Calculated properties

GaN, doped with 10^15 cm⁻³ Mg, grown at 920 °C with anion share 1 and 10^0 bar of hydrogen, annealed at 920 °C by VASP (PBEsol with hybrid band edges) (remark: hydrogen from H2 or its compound with the anion, whichever gives it the lower chemical potential) → acceptor ionization energy 0.529 eV
Al2O3: α-Al2O3 with 1 N added and 3 O removed, in charge state +1, structure efb243 by our DFT code (PBEsol) → ΔE vs. initial structure -0.14 eV
cubic SnPd2Mg (Fm-3m), (110) surface plane by RPBE → energy of oxygen adsorption with the revised Perdew–Burke–Ernzerhof (RPBE) functional 0.68 eV, CO adsorption energy using the revised PBE functional of Hammer, Hansen and Nørskov -0.53 eV, RPBE adsorption energy of O relative to that of CO 1.21 eV
CaFeIrSi2 (I-4m2), no spin by r²SCAN → mass density 7.15 g/cc, cohesion energy 5.29 eV atom⁻¹, DOS at EF 0.67 per eV per atom